BaHOBr (space group P3m1, no. 156) by r2SCAN meta-GGA => static k value 9.3
CdMgS2 (space group Pmn21) by r2SCAN+D3(BJ) => static k value 7.4
La$_4$Al$_3$GaO$_{12}$ (space group P-1, no. 2) by DFT (PBEsol) => static k value 27.6
MgPb$_2$Br$_5$Cl (space group Cm, no. 8) by DFT (PBEsol) => static k value 13.1
NaCuC2 (space group P4/mmm) by r2SCAN meta-GGA (remark: doubtful) => static k value 6.5
NaLi3Sn2O6 (space group P1) by DFT (PBEsol) => static k value 8.6
RbTlO (space group R3m, no. 160) by r2SCAN+D3(BJ)-ATM => static k value 12.0
Cd$_6$S$_2$TeSe$_3$ (space group Cm, no. 8) by r2SCAN meta-GGA (remark: doubtful) => static k value 10.2
Rb2WO2F4 (space group C2/m), on the lattice of K2WO2F4 by r2SCAN meta-GGA => static k value 7.7
CaBi2SnO6 (space group R3) by r2SCAN meta-GGA => static k value 34.2
Cu$_4$ZrS$_4$ (space group I-42m, no. 121), biaxially strained by -1.6% in the (110) plane by r2SCAN meta-GGA => static k value 10.1
CdGa$_4$P$_4$Se (space group R3m, no. 160) by DFT (PBEsol) (remark: doubtful) => static k value 12.8
wurtzite magnesium telluride, sheared by +4.5% between the [11-20] and [1-100] axes by r2SCAN+D3(BJ)-ATM => static k value 7.2; vs experimental value: unstrained MgTe (β, wurtzite, P63mc): static permittivity = 6.1
Cd$_2$Zn$_3$S$_4$Se (space group R3m, no. 160) by DFT (PBEsol) (remark: doubtful) => static k value 9.7
In$_2$Se$_5$ (space group I4/m, no. 87) by DFT (PBEsol) => static k value 22.3
wurtz-stannite copper zinc silicon sulfide, biaxially strained by +1.5% in the (001) plane by DFT (PBEsol) (remark: doubtful) => static k value 9.8
zirconium germanate (ZrGeO$_4$) (space group Cmmm, no. 65) by DFT (PBEsol) => static k value 24.4
SrMg$_3$S$_4$ (space group Cmmm, no. 65) by DFT (PBEsol) => static k value 18.9
Ba$_2$MgF$_6$ (space group P-3m1, no. 164) by r2SCAN+D4 => static k value 11.7
MgZnCd$_2$Te$_4$ (space group Cm, no. 8) by DFT (PBEsol) (remark: doubtful) => static k value 10.7
Sr2AuP (space group Fm-3m) by DFT (PBEsol) (remark: doubtful) => static k value 42.3
LaYO$_2$Te (space group I4mm, no. 107) by DFT (PBEsol) => static k value 22.0
Zr$_2$Rh$_2$BiSb (space group P-4m2, no. 115) by r2SCAN meta-GGA (remark: doubtful) => static k value 22.9
Ba$_2$LuPO$_6$ (space group Fm-3m, no. 225) by r2SCAN meta-GGA => static k value 20.2
AcInSe$_2$ (space group P2$_1$/m, no. 11), lattice fixed to that of AcInTe$_2$ by r2SCAN meta-GGA => static k value 36.1
Cs3RbAu2AsP (space group Pm) by DFT (PBEsol) (remark: doubtful) => static k value 14.3
ZnCd5S4Se2 (space group Cm) by r2SCAN meta-GGA => static k value 9.3
Na$_2$LaO$_6$I (space group R-3, no. 148), biaxially strained by -1% in the (11-20) plane by DFT (PBEsol) => static k value 16.1
InGaS$_2$Te (space group Cc, no. 9) by r2SCAN meta-GGA => static k value 10.9
YBO$_2$S (space group Cmc2$_1$, no. 36) by r2SCAN+D3(BJ) => static k value 9.0
Ga$_2$Al$_3$P$_3$As$_2$ (space group Imm2, no. 44), under an applied pressure of 3 GPa by r2SCAN meta-GGA => static k value 10.4
KInSiGeO$_6$ (space group C2, no. 5) by DFT (PBEsol) => static k value 8.0